Calculated properties

In2UTe3 (C2/m) by r²SCAN+rVV10 => ρλ along the worst axis 110 ×10⁻¹⁶ Ω m², current spin polarization -6 %
tetragonal AlGa₂PdLa (I4̄m2) by r2SCAN meta-GGA => ρλ along the worst axis 16.7 ×10⁻¹⁶ Ω m²
monoclinic RbNiC₂O₆ (C2/c) by r²SCAN+U => ρλ along the worst axis 207 ×10⁻¹⁶ Ω m²
hexagonal Ga₃FeHf₃Ge₂ (P6̄2m) by r2SCAN meta-GGA => ρλ along the worst axis 27.7 ×10⁻¹⁶ Ω m²
hexagonal AuTmGe (P6₃mc) by r2SCAN meta-GGA => ρλ along the worst axis 247 ×10⁻¹⁶ Ω m²
tetragonal Pd₂Mg₂Y (I4/mmm) by r2SCAN meta-GGA => ρλ along the worst axis 13.9 ×10⁻¹⁶ Ω m²
Ti3Co4Sn (P4/mmm) by r2SCAN meta-GGA => ρλ along the worst axis 25.0 ×10⁻¹⁶ Ω m², current spin polarization 93 %
orthorhombic RuMo (Cmmm) by r2SCAN meta-GGA => ρλ along the worst axis 16.3 ×10⁻¹⁶ Ω m²
hexagonal Ni₃CoNb₂ (P6₃/mmc) by r2SCAN meta-GGA => ρλ along the worst axis 12.4 ×10⁻¹⁶ Ω m², current spin polarization 26 %
tetragonal Al₃GaCu₄Y₂ (P4̄m2) by r2SCAN meta-GGA => ρλ along the worst axis 15.5 ×10⁻¹⁶ Ω m²
rhombohedral EuAgK₂Cl₆ (R3̄m) by r²SCAN+rVV10 => ρλ along the worst axis 126 ×10⁻¹⁶ Ω m², current spin polarization 100 %
rhombohedral Sn₂GaIn₄ (R3̄m) by r2SCAN meta-GGA => ρλ along the worst axis 12.9 ×10⁻¹⁶ Ω m²
rhombohedral ZnPd₄ (R3̄m) by r2SCAN meta-GGA => ρλ along the worst axis 17.0 ×10⁻¹⁶ Ω m²
tetragonal Ga₄InPd₃La₂ (P4̄m2) by r2SCAN meta-GGA => ρλ along the worst axis 38.1 ×10⁻¹⁶ Ω m²
tetragonal NiZr₄Ge (I422) by r2SCAN meta-GGA => ρλ along the worst axis 16.7 ×10⁻¹⁶ Ω m²
tetragonal Zn₂IrRuCo₂Ta₂ (P4̄m2) by r2SCAN meta-GGA => ρλ along the worst axis 23.1 ×10⁻¹⁶ Ω m², current spin polarization 6 %
In2Ga2Sn (C2/m) by r2SCAN meta-GGA => ρλ along the worst axis 11.6 ×10⁻¹⁶ Ω m²
TiTa5Nb2 (I4/mmm) by r2SCAN meta-GGA => ρλ along the worst axis 5.27 ×10⁻¹⁶ Ω m²
Zr12AgAl3 (P4/mmm) by r2SCAN meta-GGA => ρλ along the worst axis 18.0 ×10⁻¹⁶ Ω m²
hexagonal Pt₈LaBaB₂ (P6/mmm) by r2SCAN meta-GGA => ρλ along the worst axis 38.5 ×10⁻¹⁶ Ω m²
hexagonal Al₃Ag₂Ca (P6/mmm) by r2SCAN meta-GGA => ρλ along the worst axis 16.5 ×10⁻¹⁶ Ω m²
orthorhombic V₅Nb₃ (Cmmm) by r2SCAN meta-GGA => ρλ along the worst axis 15.7 ×10⁻¹⁶ Ω m²
Au2Zn2Sn (P4/mbm) by r2SCAN meta-GGA => ρλ along the worst axis 10.7 ×10⁻¹⁶ Ω m²
NiPd4ZnGa2 (P4/mmm) by r2SCAN meta-GGA => ρλ along the worst axis 16.6 ×10⁻¹⁶ Ω m², current spin polarization 18 %
GdRhIn (P-62m) by r2SCAN meta-GGA => ρλ along the worst axis 34.6 ×10⁻¹⁶ Ω m²
tetragonal Pt₄ScCa₃ (P4/mmm) by r2SCAN meta-GGA => ρλ along the worst axis 19.2 ×10⁻¹⁶ Ω m²
La2Mg3Ag9 (C222) by r2SCAN meta-GGA => ρλ along the worst axis 22.2 ×10⁻¹⁶ Ω m²
Ti3O (P-31c) by r2SCAN meta-GGA => ρλ along the worst axis 50.8 ×10⁻¹⁶ Ω m²
SrScIn2 (P4/mmm) by r2SCAN meta-GGA => ρλ along the worst axis 35.0 ×10⁻¹⁶ Ω m²
tetragonal Ga₇AuY₂ (P4mm) by r2SCAN meta-GGA => ρλ along the worst axis 84.3 ×10⁻¹⁶ Ω m²
LaMn2Si (R3m) by r2SCAN meta-GGA => ρλ along the worst axis 158 ×10⁻¹⁶ Ω m²
WMo (P4/nmm) by r2SCAN meta-GGA => ρλ along the worst axis 8.99 ×10⁻¹⁶ Ω m²